Calculated properties

* MnRhB2P2 [Pm]: PBEsol average distance from the Rh site to its 3 nearest neighbors 2.176 Å